First-principles data

## tetragonal Al2CaTe4 (P4/nbm), manganese on the aluminum site (Mn_Al), multiplicity 2, Wyckoff letter c, fractional position 0.75, 0.25, 0
r²SCAN+rVV10 with HSE06 band edges results
photoluminescence linewidth at room temperature for recombination of a conduction-band electron with the defect in charge state 0: 0.30 eV

## tetragonal HfBa2Se2S2 (I4/mmm), nitrogen on the selenium site (N_Se)
r²SCAN+rVV10 with HSE06 band edges results
remark: further charges may be stable
photoluminescence linewidth at room temperature for recombination of a conduction-band electron with the defect in charge state 0: 0.36 eV

## monoclinic ZnCdTe2 (Cm), cadmium self-interstitial (Cd_i)
r²SCAN+rVV10 with HSE06 band edges results
spectral width of the emission at room temperature (h⁺ capture, initial q = +1): 0.29 eV

## Sr6YAl(BO3)6 (R-3), Li on Sr's site
r²SCAN with HSE06 band edges results
remark: further charges may be stable
photoluminescence linewidth at room temperature for recombination of a conduction-band electron with the defect in charge state 0: 0.82 eV